{"compound": "CaTh(AsO₄)(PO₄)", "space_group": "I4̄m2", "method": "r²SCAN", "shear modulus [GPa]": 45, "elastic modulus (E) [GPa]": 121}
{"compound": "Ca₂Y₂CuAu₃Si₄", "space_group": "P3̄m1", "method": "r²SCAN", "magnetization M [μB per atom]": 0.00}
{"compound": "tin telluride", "space_group": "Cmcm", "method": "r2SCAN+rVV10", "bulk modulus B [GPa]": 30, "expt.": "SnTe (NaCl type, Fm-3m): bulk modulus 42 GPa (mean cation polyhedral modulus, equals crystal's by symmetry)"}
{"compound": "Cs₂BaSiO₄", "space_group": "C2/m", "system": "(110) surface", "method": "LDA", "surface energy [J/m²]": 0.52}
{"compound": "AgGaSi₃H₂Cl₃", "space_group": "P1̄", "method": "HSE06", "calculated lowest direct bandgap [eV]": 3.03}
{"compound": "Ti₂AgC", "space_group": "P2₁/m", "method": "r²SCAN", "shear modulus [GPa]": 52, "elastic modulus (E) [GPa]": 140}
{"compound": "KLa₃S₂F₆", "space_group": "P4mm", "system": "helium interstitial (Heᵢ)", "method": "r²SCAN", "binding energy (BE) of one additional He atom [eV]": -0.08, "V(host + one He atom) − V(host) [Å^3]": 1.6, "change in total magnetization of the cell upon insertion of one He atom [μB]": 0.00}
{"compound": "SrCdO₂", "space_group": "R3̄m", "method": "HSE06", "calculated lowest direct bandgap [eV]": 3.63, "calculated band gap with SOC [eV]": 3.16}
{"compound": "Co10Sb3", "space_group": "P63/mmc", "method": "r²SCAN", "E_form [eV per atom]": 0.14}
{"compound": "Sr₃LaAlNb₄SiO₁₄", "space_group": "P2₁", "system": "hydrogen interstitial (Hᵢ)", "method": "a hydrogen-like model (on r2SCAN's band mass)", "remark": "a hydrogen-like estimate", "acceptor energy level EA measured from the top of the valence band [eV]": 0.07, "deepest defect level measured from the nearest band edge [eV]": 0.07}
{"compound": "LiCu₅Mg₃Zn₄Al₄Se₁₆", "space_group": "P1", "method": "r²SCAN", "E_form [eV per atom]": -0.88}
{"compound": "TaWPt₂", "space_group": "P4/mmm", "system": "(001) surface", "method": "r²SCAN", "electron work function [eV]": 4.48}
{"compound": "LuNi₄In", "space_group": "F4̄3m", "method": "r²SCAN", "magnetization M [μB per atom]": 0.00}
{"compound": "Ra₅N₃", "space_group": "R3̄m", "method": "HSE06", "calculated energy band gap [eV]": 0.00}
{"compound": "Y₁₁W₁₂SbO₄₈", "space_group": "Cm", "method": "r2SCAN+U", "crystal density [g/cc]": 7.15, "energy relative to the most stable decomposition products [meV atom⁻¹]": 85}
{"compound": "WB3", "space_group": "P63/mmc", "method": "r²SCAN", "crystal density [g/cc]": 9.81, "energy relative to the most stable decomposition products [meV atom⁻¹]": 7, "cohesive energy [eV per atom]": 6.94, "density of states at the Fermi level [per eV per atom]": 0.08}
{"compound": "BaAu2SnS4", "space_group": "C2221", "method": "r²SCAN", "crystal density [g/cc]": 6.19, "energy relative to the most stable decomposition products [meV atom⁻¹]": -26, "cohesive energy [eV per atom]": 3.90, "expt.": "density 6.34 g/cm³ (orthorhombic, calculated from lattice parameters)"}
{"compound": "anti-NiAs-type niobium nitride", "method": "r²SCAN", "E_form [eV per atom]": -1.31, "expt.": "NbN (hexagonal): formation enthalpy -56.8 kcal/mol"}
{"compound": "CsSc₃Zr₂N₆", "space_group": "P3̄m1", "method": "PBEsol", "crystal density [g/cc]": 5.64, "energy relative to the most stable decomposition products [meV atom⁻¹]": 62}
{"compound": "Rh2IrS4", "space_group": "C2/m", "method": "r2SCAN+rVV10", "shear modulus [GPa]": 86, "elastic modulus (E) [GPa]": 222}
{"compound": "Na₈Al₆HSi₆O₂₆Br", "space_group": "P1", "system": "(111) surface", "method": "r²SCAN", "surface energy [J/m²]": 1.17}
{"compound": "AgAu₂", "space_group": "Immm", "method": "r²SCAN", "shear modulus [GPa]": 27, "elastic modulus (E) [GPa]": 76}
{"compound": "Nb₂S", "space_group": "P4/nmm", "method": "r2SCAN+D4, harmonic", "r2SCAN-calculated lowest optical vibrational frequency at Γ (minus sign for imaginary modes) [1/cm]": 70, "r2SCAN frequency of the highest-lying Γ phonon before the LO-TO correction [1/cm]": 319, "minimum r2SCAN phonon frequency at cell-doubling zone-boundary points (negative if imaginary) [1/cm]": 37, "r²SCAN minimum phonon frequency (negative if imaginary, otherwise set to 0) [1/cm]": 0, "highest r2SCAN phonon frequency [1/cm]": 346, "r2SCAN phonon frequency averaged over all modes [1/cm]": 209}
{"compound": "Sc₂GaAs", "space_group": "Cmcm", "method": "RPA on RPBE's orbitals, for r2SCAN's lowest face", "RPA surface energy [J/m²]": 0.94}